Calculated properties

| Compound | System | Method | Remark | Arrhenius activation energy of the reaction from the adsorbed state (250 °C) [eV] | Log10 of the rate constant of the reaction from the adsorbed state in s⁻¹ (250 °C) | Log10 of the reverse rate constant in s⁻¹ (250 °C) | Log10 of the forward rate per site in s⁻¹, ignoring the reverse reaction (250 °C) |
|---|---|---|---|---|---|---|---|
| a-WO3 with 4.1 OH/nm² (W native oxide model) | reaction O-H* + Mo(cht)(CO)3 → O-Mo(CO)3(cht·H)* (Mo(cht)(CO)3 = tricarbonyl(cycloheptatriene)molybdenum), 1.46 nm² cell, gas at 10 Pa | transition-state theory on optB88-vdW//r2SCAN+rVV10 | r2SCAN+rVV10 missed its lab check on sticking probabilities; a lower path may exist; one patch of a glass that a learned potential made | 0.86 | 4.3 | 2.9 | -0.8 |